DFT results

Compound & Functional & Shortest W-W bond length at the adsorbate/surface interface [Å] & Minimum bond length from adsorbed-species chlorine to surface tungsten [Å] & W-Cl bond length of the adsorbed species [Å] \\
\hline
WCl2* on W(110) & rev-vdW-DF2 & 2.53 & 2.59 & 2.35 \\